{"formula": "tetragonal Cu4FeS5", "sg": "I-4", "xc": "MACE-MPA-0 (machine-learned potential)", "elastic constant C44 [GPa]": 30.71, "Poisson's ratio (Hill average)": 0.373, "longitudinal speed of sound in a polycrystal [km/s]": 4.829, "transverse speed of sound in a polycrystal [km/s]": 2.173, "elastic Debye temperature [K]": 279.1}
{"formula": "Sn3Pt2S7Se3", "sg": "P3m1", "xc": "PET-MAD-S 1.6+D3(BJ) (machine-learned potential)", "elastic constant C44 [GPa]": 14.95, "Poisson's ratio (Hill average)": 0.255}
{"formula": "rhombohedral Pb4Ir3", "sg": "R-3m", "xc": "MACE-MPA-0 (machine-learned potential)", "elastic constant C44 [GPa]": 54.99, "Poisson's ratio (Hill average)": 0.354, "longitudinal speed of sound in a polycrystal [km/s]": 3.344, "transverse speed of sound in a polycrystal [km/s]": 1.589, "elastic Debye temperature [K]": 187.2}
{"formula": "Zr3Ni4", "sg": "I4/mmm", "xc": "MACE-MPA-0 (machine-learned potential)", "elastic constant C44 [GPa]": 47.92, "Poisson's ratio (Hill average)": 0.312, "longitudinal speed of sound in a polycrystal [km/s]": 4.796, "transverse speed of sound in a polycrystal [km/s]": 2.507, "elastic Debye temperature [K]": 332.2}
{"formula": "trigonal FeNaRb2H6", "sg": "P-3m1", "xc": "SevenNet-0 (machine-learned potential)", "elastic constant C44 [GPa]": 6.44, "Poisson's ratio (Hill average)": 0.276, "longitudinal speed of sound in a polycrystal [km/s]": 3.028, "transverse speed of sound in a polycrystal [km/s]": 1.685, "elastic Debye temperature [K]": 221.2}
{"formula": "rhombohedral CdCePO", "sg": "R-3m", "xc": "MACE-MPA-0 (machine-learned potential)", "elastic constant C44 [GPa]": 26.79, "Poisson's ratio (Hill average)": 0.335, "longitudinal speed of sound in a polycrystal [km/s]": 4.416, "transverse speed of sound in a polycrystal [km/s]": 2.200, "elastic Debye temperature [K]": 271.9}
{"formula": "tetragonal CaPb2NSb", "sg": "P4/mmm", "xc": "PET-OMat-S (machine-learned potential)", "elastic constant C44 [GPa]": 26.66, "Poisson's ratio (Hill average)": 0.319, "longitudinal speed of sound in a polycrystal [km/s]": 3.316, "transverse speed of sound in a polycrystal [km/s]": 1.710, "elastic Debye temperature [K]": 194.0}
{"formula": "FeCo5Al2", "sg": "I4/mmm", "xc": "MACE-MPA-0 (machine-learned potential)", "elastic constant C44 [GPa]": 135.4, "Poisson's ratio (Hill average)": 0.288, "longitudinal speed of sound in a polycrystal [km/s]": 6.582, "transverse speed of sound in a polycrystal [km/s]": 3.592, "elastic Debye temperature [K]": 526.8}
{"formula": "V4PbC2As", "sg": "P-6m2", "xc": "PET-OMat-S (machine-learned potential)", "elastic constant C44 [GPa]": 79.75, "Poisson's ratio (Hill average)": 0.250, "longitudinal speed of sound in a polycrystal [km/s]": 5.713, "transverse speed of sound in a polycrystal [km/s]": 3.298, "elastic Debye temperature [K]": 461.6}
{"formula": "Pb7S6Te", "sg": "R-3m", "xc": "PET-MAD-S 1.6 (machine-learned potential)", "elastic constant C44 [GPa]": 40.54, "Poisson's ratio (Hill average)": 0.291, "longitudinal speed of sound in a polycrystal [km/s]": 3.414, "transverse speed of sound in a polycrystal [km/s]": 1.854, "elastic Debye temperature [K]": 203.1}
{"formula": "VWMn4", "sg": "P-3m1", "case": "on the lattice of NbWMn4", "xc": "MACE-MPA-0 (machine-learned potential)", "elastic constant C44 [GPa]": 71.68, "Poisson's ratio (Hill average)": 0.300, "longitudinal speed of sound in a polycrystal [km/s]": 5.098, "transverse speed of sound in a polycrystal [km/s]": 2.726, "elastic Debye temperature [K]": 387.2}
{"formula": "hexagonal Pd2CoLa3Mg3", "sg": "P-62m", "xc": "PET-OMat-S (machine-learned potential)", "elastic constant C44 [GPa]": 28.94, "Poisson's ratio (Hill average)": 0.376, "longitudinal speed of sound in a polycrystal [km/s]": 3.555, "transverse speed of sound in a polycrystal [km/s]": 1.587, "elastic Debye temperature [K]": 186.2}
{"formula": "hexagonal SnCuHf", "sg": "P63/mmc", "xc": "PET-OMat-S (machine-learned potential)", "elastic constant C44 [GPa]": 64.52, "Poisson's ratio (Hill average)": 0.294, "longitudinal speed of sound in a polycrystal [km/s]": 4.077, "transverse speed of sound in a polycrystal [km/s]": 2.204, "elastic Debye temperature [K]": 276.9}
{"formula": "Nb8Pb", "sg": "I4/mmm", "xc": "GFN1-xTB (tight binding)", "elastic constant C44 [GPa]": 49.10, "Poisson's ratio (Hill average)": 0.318, "longitudinal speed of sound in a polycrystal [km/s]": 3.896, "transverse speed of sound in a polycrystal [km/s]": 2.015, "elastic Debye temperature [K]": 249.7}
{"formula": "tetragonal Ni2IrTiGe2", "sg": "P4mm", "xc": "PET-OMat-S (machine-learned potential)", "elastic constant C44 [GPa]": 43.84, "Poisson's ratio (Hill average)": 0.372, "longitudinal speed of sound in a polycrystal [km/s]": 4.930, "transverse speed of sound in a polycrystal [km/s]": 2.225, "elastic Debye temperature [K]": 311.4}
{"formula": "cubic MgCa", "sg": "Pm-3m", "xc": "DFT-LDA", "elastic constant C44 [GPa]": 27.99, "Poisson's ratio (Hill average)": 0.277, "longitudinal speed of sound in a polycrystal [km/s]": 5.127, "transverse speed of sound in a polycrystal [km/s]": 2.849, "elastic Debye temperature [K]": 308.4}